At the revTPSS level, a neutral platinum vacancy in PtTe2 [#205] (supercell size: 24 atoms, chemical potential limit: Pt-rich) (remark: doubtful: it includes the strain energy of another functional's geometry) shows a defect formation energy of 0.39 eV.
According to r²SCAN, a neutral bismuth vacancy in LaBiTe [#62] (supercell size: 24 atoms, reference: pure elements) has a defect formation energy of 1.43 eV.
According to vdW-DF3-opt1, a neutral carbon interstitial in CaMgCu [#129] (supercell size: 48 atoms, reference: pure elements) (remark: doubtful: it includes the strain energy of another functional's geometry) has a defect formation energy of 1.22 eV.
At the HSE06+D3(BJ) level, a neutral indium vacancy (site 2 of 7) in In7GaTe2Se6 [#6] (supercell size: 32 atoms, reference: pure elements) (remark: doubtful: it includes the strain energy of another functional's geometry) shows a defect formation energy of 2.79 eV.
According to GGA-PBEsol, a neutral carbon interstitial in Co8Ge [#139] (supercell size: 27 atoms, chemical potential limit: Ge-rich) has a defect formation energy of 0.42 eV.
According to r²SCAN, a neutral carbon vacancy (site 1 of 2) in ZrTi5C6 [#12] (supercell size: 36 atoms, reference: pure elements) has a defect formation energy of 0.97 eV.
According to r2SCAN+rVV10, a neutral Nb-on-Zr antisite in ZrNb2N3 [P-6m2] (48-atom cell, from the pure elements) has a defect formation energy of 1.07 eV.
According to vdW-DF3-opt2, a neutral S vacancy (site 1 of 4) in CdZn3S4 [R3m] (32-atom cell, from the pure elements) (remark: doubtful: it includes the strain energy of another functional's geometry) has a defect formation energy of 3.74 eV.
At the GGA-PBEsol level, neutral interstitial oxygen in CsAgO [#139] (supercell size: 36 atoms, reference: pure elements) shows a defect formation energy of 0.05 eV.
At the MACE-MPA-0 (machine-learned potential) level, a neutral gallium vacancy (site 1 of 4) in Ga4Al2N5P [#8] (supercell size: 36 atoms, reference: pure elements) shows a defect formation energy of 3.90 eV.
According to GGA-PBEsol, a neutral rhodium vacancy (site 1 of 3) in Sr2IrRh4Sb3 [#115] (supercell size: 30 atoms, reference: pure elements) has a defect formation energy of 1.15 eV.
According to rMS-RPBEl, neutral antisite silicon on the carbon sublattice in CeCr2CSi2 [#123] (supercell size: 24 atoms, reference: pure elements) (remark: doubtful: it includes the strain energy of another functional's geometry) has a defect formation energy of 2.19 eV.
According to PET-OMAD-S (machine-learned potential), a neutral silver vacancy in PtAgBi6 [#148] (supercell size: 32 atoms, reference: pure elements) has a defect formation energy of 0.28 eV.
According to LDA, neutral antisite aluminum on the iron sublattice (next to 2 Al and 12 Fe) in Fe8Al [#139] (supercell size: 27 atoms, chemical potential limit: Al-rich) (remark: doubtful: it includes the strain energy of another functional's geometry) has a defect formation energy of -0.96 eV.
At the MACE-MPA-0 (machine-learned potential) level, a neutral Nb vacancy in Li3BaNb4O12 [Im-3] (40-atom cell, from the pure elements) shows a defect formation energy of 10.67 eV.
According to vdW-DF2, a neutral Te vacancy (site 1 of 2) in Hf5S6Se2Te2 [Cm] (30-atom cell, from the pure elements) (remark: doubtful: it includes the strain energy of another functional's geometry) has a defect formation energy of 2.16 eV.
According to r²SCAN, neutral antisite indium on the aluminum sublattice in In3AlAs4 [#156] (supercell size: 32 atoms, reference: pure elements) has a defect formation energy of 0.29 eV.
At the LDA level, a neutral silicon vacancy (site 5 of 6) in SnSi3 [#1] (supercell size: 32 atoms, chemical potential limit: Si-rich) (remark: doubtful: it includes the strain energy of another functional's geometry) shows a defect formation energy of 2.28 eV.
At the r²SCAN level, a neutral tin vacancy (site 2 of 3) in ScRu3Sn2 [#164] (supercell size: 36 atoms, reference: pure elements) shows a defect formation energy of 3.45 eV.
At the BEEF-vdW level, neutral antisite palladium on the magnesium sublattice in Mg3Y3PdCuAl [#143] (supercell size: 27 atoms, reference: pure elements) (remark: doubtful: it includes the strain energy of another functional's geometry) shows a defect formation energy of -0.88 eV.
According to GGA-PBEsol, neutral antisite silver on the nickel sublattice in ZrNi4Ag [#216] (supercell size: 24 atoms, reference: pure elements) has a defect formation energy of 1.19 eV.
At the MS0 level, a neutral In-on-Sr antisite in SrCuInS3 [Cmcm] (36-atom cell, from the pure elements) (remark: doubtful: it includes the strain energy of another functional's geometry) shows a defect formation energy of 4.40 eV.
According to rVV10, neutral antisite gallium on the selenium sublattice (site 1 of 2) in Ga3AlSe2S2 [#156] (supercell size: 32 atoms, reference: pure elements) has a defect formation energy of 2.74 eV.
At the r²SCAN level, neutral antisite antimony on the tellurium sublattice (3-fold site) in BiSb2Te4 [#166] (supercell size: 28 atoms, reference: pure elements) (remark: doubtful: it includes the strain energy of another functional's geometry) shows a defect formation energy of -0.11 eV.